Computed values

Q: What does DD-PBE0 on HSE06 geometries give for the Au_Si–In_Si complex in c-Si (charge -1, spin 1/2, about Cs symmetry, nucleus: Si with 4 Si at 2.32 to 2.36 Å, 4.7 Å from the atom with the most spin, mean of 2 alike)?
A: The local spin population from Voronoi analysis is 0.016 electrons.

Task: estimate the B3LYP-D4/C-PCM result for the aqueous cleavage of the Si-N bond of Si(NH2)2(OH)-NHSiH3 (a cluster model of silicon nitride) by H3PO4 (1 further explicit water, etchant at 1 mol/L, associative path) (remark: this method missed its lab check; probably overstates the barrier, as another protonated group would leave first; ωB97M-V's Si-N barriers are far below those from measured etch rates).
Answer: free-energy increase ΔG at 25 °C between the two states identified by ωB97M-V as setting the barrier 39.4 kJ mol⁻¹

Q: What does r²SCAN give for an In atom (bonded to 5 O; to 6 O without the defect; 2.84 Å from the defect) at an O vacancy holding one H (charge +1; as H on metal; the missing O was bonded to 1 In and 2 Ga; nearest metals Ga at 1.6 Å, Ga at 2.8 Å, In at 2.8 Å, In at 2.9 Å and Zn at 3.2 Å) in amorphous mixed oxide of indium, gallium and zinc in the atomic proportions 1:2:1 (remark: not checked against measurements; a learned potential made the glass; without the cell's charged background, about 0.2 eV higher per unit of positive charge; with the core hole its sign may differ)?
A: The In 1s binding energy shift in the initial-state approximation, relative to the In mean in the pristine film is -0.07 eV and the In 1s BE shift (initial state only, same atom, defective minus pristine) is 0.18 eV.

Task: estimate the r2SCAN+rVV10 on rev-vdW-DF2 geometries result for an ordered monolayer of the phosphonic acid C6H6F9O3P (R-PO(OH)2 → RPO3H* + ½ H2, R = 1H,1H,2H,2H-perfluorohexyl) on pristine (111) facet of Rh (remark: not checked against measurements; a small difference, which magnifies errors).
Answer: reaction energy ΔEr per molecule inserted into the monolayer (from 2.30 to 2.68 molecules/nm², negative if downhill) -3.1 eV and reaction energy ΔEr per molecule inserted into the monolayer (from 2.68 to 3.22 molecules/nm², negative if downhill) -3.0 eV

Q: What does HSE06 on r2SCAN geometries give for an O atom (bonded to 2 In and 2 Zn; 3.37 Å from the defect) at an O vacancy (charge +2; the missing O was bonded to 1 In and 2 Zn; nearest metals Zn at 2.0 Å, In at 2.1 Å, Zn at 2.4 Å, Zn at 3.4 Å and Zn at 3.4 Å) in amorphous oxide of In and Zn in the atomic ratio 1:1 (remark: such values missed their lab check; a learned potential made the glass; includes a lasting rearrangement of the glass)?
A: The ¹⁷O quadrupolar coupling constant C_Q is -2.47 MHz.

Q: What does PBEsol ΔSCF on r2SCAN+rVV10 geometries give for a surface Si atom (bonded to 3 C, and to O of the adsorbate; 0.1 Å below the adsorbate-free surface's top heavy atom) beside intact adsorbed MeOH on 4H-SiC slab with a bare (11-20) face (surface concentration Γ = 0.93 nm⁻²) (remark: at best metastable, as a reacted form is lower)?
A: The Si 2p3/2 BE (vs. E_vac of the adsorbate-free surface, one-point calibration to experiment) is 105.74 eV and the binding energy offset of the silicon 2p3/2 photoemission peak from the substrate's own peak is 0.17 eV.

Q: What does PBEsol with a finer k-mesh on r2SCAN+rVV10 geometries give for a shorted capacitor of polar (Pca21) Hf0.5Zr0.5O2 (001) on Ti-ended TiN(111) and under Au(111) (8 cation planes thick, ordered alloy, rock-salt TiN and fcc Au strained to fit the film, abrupt single-domain model, polarization counted from cubic fluorite, at the top electrode) (remark: the same calculation in r2SCAN+rVV10 missed its lab check; an electrode reconstructed; includes any change in the interface's bonding)?
A: The ferroelectric modulation of the electron barrier height (polarisation away from minus towards the electrode) is -1.04 eV.

Q: What does r²SCAN give for Li on Ga's site next to Mn on Ga's site in wurtzite GaN [P63mc] (charge -2, Cs symmetry, local vibrational mode: the 6th highest of 8, in a phonon gap) (remark: its lab check passed, but had no case like this)?
A: The harmonic wavenumber is 422 1/cm and the harmonic mode frequency ω (defect Li as ⁶Li instead of ⁷Li) is 430 1/cm.

Task: estimate the CCSD(T)//ωB97X-D3(BJ) result for the gas-phase dissociative ionization e⁻ + FeCp(CO) → FeCp⁺ + CO + 2 e⁻ (remark: not checked against measurements; some of this molecule's thresholds have a large triples correction).
Answer: thermodynamic threshold energy at 0 K 8.49 eV

Task: estimate the optB88-vdW//rev-vdW-DF2 result for AlCl adsorbed on Al/Ru-terminated RuAl(110) (remark: the same calculation in rev-vdW-DF2 missed its lab check on binding energies).
Answer: harmonic ΔG_ads at 200 °C, 10 Pa -1.76 eV, harmonic ΔG_ads at 300 °C, 10 Pa -1.53 eV and harmonic ΔG_ads at 400 °C, 10 Pa -1.30 eV

Q: What does transition-state theory on RPBE//r2SCAN+rVV10 give for the reaction OMe* → H2C=O* + H* (ligand's decomposition on a metal; following MeOH → OMe* + H) on uncovered Ta(110) surface (1.23 nm² slab cell)?
A: The decadic logarithm of the kinetic constant for passing over the barrier, k in s⁻¹, at 100 °C is 1.7, the decadic logarithm of the kinetic constant for passing over the barrier, k in s⁻¹, at 200 °C is 4.0, the decadic logarithm of the kinetic constant for passing over the barrier, k in s⁻¹, at 300 °C is 5.4 and the decadic logarithm of the kinetic constant for passing over the barrier, k in s⁻¹, at 400 °C is 6.5.

Task: estimate the rev-vdW-DF2 result for an ordered monolayer of the thiol C6H6S (R-SH → RS* + ½ H2, R = phenyl) on pristine (110) facet of Nb (4.34 × 10¹⁴ molecules/cm², 2 per cell) (remark: this kind of calculation missed its lab check; such tilts were far too large).
Answer: tail tilt ⟨θ⟩ from the surface normal 1.5 deg

Task: estimate the HSE result for the Ca_Y–Zr_Y complex in cubic Y2O3 [Ia-3, no. 206] (charge -1, spin 1/2, on the Y site with 6 O at a mean 2.28 Å and the Y site with 6 O at a mean 2.28 Å, about C1 symmetry, nucleus: Y with 6 O at 2.27 to 2.33 Å, 3.82 Å from the atom with the most spin) (remark: hardly checked against measurements for such a metal; the orbital term is left out, and may be large; the isotropic part lacks core polarization).
Answer: smallest-magnitude principal component of A(⁸⁹Y) -16.9 MHz, ⁸⁹Y hyperfine A-tensor eigenvalue of second-largest magnitude -17.1 MHz and largest-magnitude principal value of the ⁸⁹Y hyperfine tensor -20.5 MHz

Q: What does r²SCAN give for interstitially incorporated Sb in amorphous AlN (charge -1 e, most stable site in each amorphous cell, cell-averaged) (remark: this method missed its lab check; a learned potential made the glass)?
A: The distance from Sb to its nearest neighbor is 2.15 angstrom.

Q: What does PBEsol on r2SCAN geometries give for Be on Ti's site in amorphous Ti38B25N37 (mean over sites) (remark: not checked against measurements; a learned potential made the glass; some hops differ from the host atom's; only 2 sites gave a value; sites were chosen for an easy hop of the host's atom)?
A: The Eb(solute–V_Ti), neighbouring pair, positive for attraction is 0.14 eV and the Q − Q_self for the vacancy hop, with Ti as the self-diffusing atom (barrier difference less binding) is -0.75 eV.

Q: What does HSE give for Hf on In's site near the interface of amorphous HfO2 on amorphous In2O3 (3.0 Å into the amorphous In2O3 from interface 1, at a site bonded to 6 O) (remark: one site in one model; a metastable level; the glass itself may hold the carrier)?
A: The (+2/+1) charge transition level above the VBM of amorphous In2O3 is 0.51 eV, the energy from the +2/+1 transition level up to the amorphous In2O3 CBM is 1.53 eV, the (+2/+1) charge transition level above the VBM of amorphous HfO2 is 0.76 eV and the energy from the +2/+1 transition level up to the amorphous HfO2 CBM is 4.79 eV.